Neutral H in an interstitial position (H(i)) in Al5 Ir1 in I4/mcm (24-atom simulation cell, Ir-rich chemical potentials) was studied in HSE06 (remark: doubtful: it includes the strain energy of another functional's geometry), where its formation energy E_f equals 0.10 eV.
A neutral Zn monovacancy (VZn) (9-fold site) in Mg1 Sc1 Zn3 in P21/m (40-atom simulation cell, with respect to the elemental phases) was studied in PBEsol, where its formation energy E_f equals 1.11 eV.
A neutral Cd monovacancy (VCd) (site 2 of 4) in Cd4 S5 Se1 Zn2 in P3m1 (36-atom simulation cell, with respect to the elemental phases) was studied in LDA (remark: doubtful: it includes the strain energy of another functional's geometry), where its formation energy E_f equals 4.05 eV.
Within LDA, a neutral Cu-on-Al antisite in AgCuAl6 in Fm-3m (32-atom cell, from the pure elements) (remark: doubtful: it includes the strain energy of another functional's geometry) is found to have a formation energy E_f of -0.26 eV.
Within r2SCAN, a neutral Se-on-Te antisite (site 1 of 3) in Cd5ZnSe3Te3 in P3m1 (36-atom cell, from the pure elements) is found to have a formation energy E_f of -0.49 eV.
A neutral native Br interstitial (Br(i)) in Al2 Br1 Cl1 Te2 in Cm (36-atom simulation cell, with respect to the elemental phases) was studied in GAM (remark: doubtful: it includes the strain energy of another functional's geometry), where its formation energy E_f equals 0.97 eV.
A neutral Sn monovacancy (VSn) (site 2 of 3) in Ca2 Ir1 Sn8 in P4/mmm (33-atom simulation cell, with respect to the elemental phases) was studied in HSE06 (remark: doubtful: it includes the strain energy of another functional's geometry), where its formation energy E_f equals 0.67 eV.
Within r2SCAN+SOC, neutral Zn on the Sr site (ZnSr) in Sr1 Y3 Zn4 in P4/mmm (32-atom simulation cell, with respect to the elemental phases) (remark: doubtful: it includes the strain energy of another functional's geometry) is found to have a formation energy E_f of 0.80 eV.
A neutral Ni monovacancy (VNi) in La1 Ni1 P2 Sc1 in P63mc (30-atom simulation cell, with respect to the elemental phases) was studied in HSE06 (remark: doubtful: it includes the strain energy of another functional's geometry), where its formation energy E_f equals 1.30 eV.
Within MACE-MPA-0 (machine-learned potential), neutral Co on the Zn site (CoZn) in Co1 Ga2 Sc4 Zn1 in R-3m (32-atom simulation cell, with respect to the elemental phases) is found to have a formation energy E_f of 0.29 eV.
Within PBEsol, a neutral Bi-on-Hf antisite in Hf6PtBi in Pm-3 (32-atom cell, from the pure elements) is found to have a formation energy E_f of 0.88 eV.
Within r2SCAN+rVV10, a neutral Ir vacancy in LiIrF6 in R-3 (32-atom cell, from the pure elements) is found to have a formation energy E_f of 13.96 eV.
A neutral O monovacancy (VO) (site 3 of 3) in O7 Sr3 Ta2 in I4/mmm (24-atom simulation cell, with respect to the elemental phases) was studied in MACE-MPA-0 (machine-learned potential), where its formation energy E_f equals 5.31 eV.
Within HSE06, a neutral Nb vacancy (site 1 of 4) in TiNb4TaC6 in P1 (36-atom cell, from the pure elements) (remark: doubtful: it includes the strain energy of another functional's geometry) is found to have a formation energy E_f of 5.43 eV.
Within PBEsol, neutral Zr on the Bi site (ZrBi) in Bi2 Fe1 Zr6 in P31m (27-atom simulation cell, with respect to the elemental phases) is found to have a formation energy E_f of 1.96 eV.
A neutral native Ca interstitial (Ca(i)) in Ca1 In2 Sn1 Te4 in P2/m (32-atom simulation cell, with respect to the elemental phases) was studied in PBEsol, where its formation energy E_f equals -1.10 eV.